First-principles data

With r²SCAN+rVV10, we obtain for the tetragonal PbGa2Te(111) surface in #122 a surface energy of 0.5 J/m².